Computed values

DFT-LDA run on Sn₃S₄Se₂ (space group P3m1), Sb at the Se position (Sb_Se) (site 1 of 2), sublattice concentration 1/14 (remark: doubtful) finished: total magnetization of the cell = 0.001 μB, highest spin moment of any atom = 0.000 μB
DFT (PBEsol) run on enargite-type copper thiophosphate, Cr at the Cu position (Cr_Cu) (site 1 of 2), with 8.33% chromium finished: total magnetization of the cell = 5 μB, highest spin moment of any atom = 3.516 μB
HISS run on Pt₈Cu intermetallic (space group I4/mmm), Ni at the Pt position (Ni_Pt) (next to 2 Cu and 10 Pt), with 12.5% nickel (remark: doubtful) finished: total magnetization of the cell = 2.556 μB
DFT-LDA run on Ga₂S₂Te (space group I4₁md), Br at the Te position (Br_Te), sublattice concentration 1/6 (remark: doubtful) finished: total magnetization of the cell = 0.000 μB, highest spin moment of any atom = 0.000 μB
DFT (r2SCAN) run on GaSi3C3N (space group Pm), Zn substituting for Ga, 1 in 4 finished: total magnetization of the cell = 0.998 μB, highest spin moment of any atom = 0.256 μB
TM run on NaGaBr₄ (sodium tetrabromogallate) (space group Pnma), neutral Br vacancy (V_Br) (site 2 of 3), 24-site supercell finished: total magnetization of the cell = 1 μB, highest spin moment of any atom = 0.316 μB
DFT (PBEsol) run on YSc₂InN₄ (yttrium scandium indium nitride) (space group Imma), Hg at the In position (Hg_In), sublattice concentration 1/4 (remark: doubtful: the moment doesn't fit the electron count, so bands are partly filled on this k-mesh) finished: total magnetization of the cell = 0.883 μB, highest spin moment of any atom = 0.095 μB
hybrid DFT (HSE06) run on Sn₃Br₂I₄ (space group P3̄m1), Se at the Br position (Se_Br), with 12.5% selenium (remark: doubtful) finished: total magnetization of the cell = 0.996 μB
LMBJ run on wurtzite boron nitride, Pt at the B position (Pt_B), sublattice concentration 1/24 finished: total magnetization of the cell = 1 μB, highest spin moment of any atom = 0.455 μB
DFT (r2SCAN) run on ZnIn₂SnP₄ (zinc indium tin phosphide) (space group I4̄2m), Ti at the In position (Ti_In), sublattice concentration 1/8 finished: total magnetization of the cell = 0.997 μB, highest spin moment of any atom = 0.767 μB
DFT (PBEsol) run on InAl7As7Sb (space group Cm), neutral Al-on-As antisite (site 1 of 7), 48-atom cell (remark: doubtful) finished: total magnetization of the cell = 0.500 μB, highest spin moment of any atom = 0.072 μB
DFT (r2SCAN) run on LiLa₂FeO₆ (lithium lanthanum iron oxide) (space group R3̄), Ge at the Fe position (Ge_Fe), sublattice concentration 1/4 (remark: not the ground state) finished: total magnetization of the cell = 10 μB, highest spin moment of any atom = 2.442 μB
DFT (PBEsol) run on beta-magnesium molybdate, vanadium at the Mo position (site 2 of 2), sublattice concentration 1/4 finished: total magnetization of the cell = 1 μB, highest spin moment of any atom = 0.325 μB
DFT (r2SCAN) run on KH (space group Fm-3m), neutral H interstitial, 32-atom cell finished: total magnetization of the cell = 1 μB, highest spin moment of any atom = 0.049 μB
hybrid DFT (HSE06) run on Cd₄Hg₄S₅Te₃ (space group Pm), As at the Te position (As_Te) (site 1 of 3), sublattice concentration 1/6 (remark: doubtful) finished: total magnetization of the cell = 0.000 μB, highest spin moment of any atom = 0.001 μB
r2SCAN+D3(BJ) run on Cu₆TaNbSe₈ (copper tantalum niobium selenide) (space group I4̄m2), Sb at the Se position (Sb_Se) (next to 3 Cu and 1 Ta), sublattice concentration 1/16 (remark: doubtful) finished: total magnetization of the cell = 0.222 μB, highest spin moment of any atom = 0.028 μB
DFT (PBEsol) run on orthorhombic MgSiN2 (space group Pna21), Se substituting for N (site 2 of 2), 6.25% Se finished: total magnetization of the cell = 1 μB, highest spin moment of any atom = 0.079 μB
DFT (r2SCAN) run on ZrS₃ (zirconium trisulfide) (space group P2₁/m), Rh at the Zr position (Rh_Zr), sublattice concentration 1/8 finished: total magnetization of the cell = 1 μB, highest spin moment of any atom = 0.190 μB
DFT (r2SCAN) run on SiGe (space group P1), neutral Ge vacancy (site 3 of 7), 28-atom cell (remark: doubtful: the moment doesn't fit the electron count, so bands are partly filled on this k-mesh) finished: total magnetization of the cell = 0.665 μB, highest spin moment of any atom = 0.155 μB
rVV10 run on Ag₂Bi₂O₂SSe (space group P4mm), P at the S position (P_S), sublattice concentration 1/4 (remark: doubtful: the moment doesn't fit the electron count, so bands are partly filled on this k-mesh) finished: total magnetization of the cell = 0.625 μB, highest spin moment of any atom = 0.177 μB
optB88-vdW run on K₂MnCl₄Br₂ (space group I4/mmm), Re at the Mn position (Re_Mn), sublattice concentration 1/4 finished: total magnetization of the cell = 12 μB, highest spin moment of any atom = 2.876 μB
MGGAC run on Hf₃ZrS₆Se₂ (space group Pm), neutral Se vacancy (V_Se) (next to 1 Hf and 2 Zr), 24-site supercell (remark: doubtful: the moment doesn't fit the electron count, so bands are partly filled on this k-mesh) finished: total magnetization of the cell = 1.763 μB, highest spin moment of any atom = 0.315 μB
DFT (r2SCAN) run on palmierite-type barium orthovanadate, Hf at the vanadium position (Hf_V), sublattice concentration 1/4 finished: total magnetization of the cell = 1 μB, highest spin moment of any atom = 0.391 μB
DFT (r2SCAN) run on La₂CoCrO₆ (lanthanum cobalt chromium oxide) (space group R3̄), neutral La vacancy (V_La), 40-site supercell finished: total magnetization of the cell = 17 μB, highest spin moment of any atom = 2.457 μB
HSEsol run on Ba₂La₂Co₄O₁₁ (barium lanthanum cobalt oxide) (space group Pmmm), neutral Ba vacancy (V_Ba), 38-site supercell finished: total magnetization of the cell = 18 μB, highest spin moment of any atom = 2.492 μB
DFT (PBEsol) run on Rb4In2S5 (space group P-1), Hg substituting for In (site 2 of 2), 1 in 8 finished: total magnetization of the cell = 1 μB, highest spin moment of any atom = 0.176 μB
DFT (r2SCAN) run on La₂ScFeO₆ (lanthanum scandium iron oxide) (space group P1̄), neutral O vacancy (V_O) (site 2 of 3), 30-site supercell (remark: not the ground state) finished: total magnetization of the cell = 13 μB, highest spin moment of any atom = 3.823 μB
WC run on KHBr₂ (space group P6₃/mmc), neutral native H interstitial (Hᵢ), 32-site supercell (remark: doubtful) finished: total magnetization of the cell = 0.000 μB, highest spin moment of any atom = 0.000 μB
DFT-LDA run on Mg2Cd2Se3Te (space group C2), Cu substituting for Cd, 12.5% Cu finished: total magnetization of the cell = 0.939 μB, highest spin moment of any atom = 0.274 μB
MS1 run on In6Se5S (space group P3m1), Cl substituting for S, 1 in 4 (remark: doubtful: the moment doesn't fit the electron count, so bands are partly filled on this k-mesh) finished: total magnetization of the cell = 0.554 μB, highest spin moment of any atom = 0.049 μB
DFT (r2SCAN) run on SnS₂ (tin(IV) sulfide) (space group R3̄m), Ag at the Sn position (Ag_Sn) (site 1 of 2), sublattice concentration 1/12 (remark: doubtful: the moment doesn't fit the electron count, so bands are partly filled on this k-mesh) finished: total magnetization of the cell = 0.778 μB, highest spin moment of any atom = 0.140 μB
DFT (r2SCAN) run on wolframite-type nickel molybdate, F at the O position (F_O) (next to 1 Mo and 2 Ni), sublattice concentration 1/16 (remark: not the ground state) finished: total magnetization of the cell = 7 μB, highest spin moment of any atom = 1.623 μB